Calculated properties

Calculations on the recoil ejection of HCl from the surface of a-HfO₂, initially bare, after adding HCl at 10.0 nm⁻² (centre-of-mass kick of HCl away from the surface along its normal, not covalently bonded, Cl lying 1.31 Å below the highest atom, 1.19 nm² cell, 0 K) with r²SCAN+rVV10 on r²SCAN geometries (remark: not checked against measurements; a learned potential made the glass) yield a frozen-atom removal energy (to take neutral HCl far away with every atom frozen) of 0.53 eV. With HSE06 on r²SCAN+rVV10 geometries, we obtain for scandium-doped HfO₂ in the polar Pca2_1 phase, Sc on 6.25% of cation sites with compensating V_O on 1.56% of O sites ((111) epitaxial film, biaxial strain of +2%, alloy modelled by one Hf₃₀Sc₂O₆₃ SQS, spatially uniform switching via a tetragonal structure) a calculated band gap (at the transition state) of 5.54 eV.